Calculated properties

Within DFT (PBEsol), Ca₂LaYIn₄Si₄ (space group C2/m, monoclinic) is found to have a DOS within ~0.4 eV of E_F of 0.385 states/eV per atom, a G_H of 34.10 GPa, a modulus of elasticity (Hill average) of 84.99 GPa, a Poisson's ratio (Hill) of 0.246, a speed of sound (longitudinal, polycrystalline) of 4.460 km s⁻¹ and a transverse acoustic velocity v_T in polycrystalline form of 2.587 km s⁻¹.
MnPtNi₂N (space group P4/mmm, tetragonal) (uud state) was studied in DFT (LDA), where its DOS within ~0.4 eV of E_F equals 0.974 states/eV per atom, its spin polarization ratio near the Fermi energy equals 2.17 %, its largest atomic spin magnetic moment equals 2.625 Bohr magnetons and its E − E(FM start) equals -47.17 meV per Mn atom.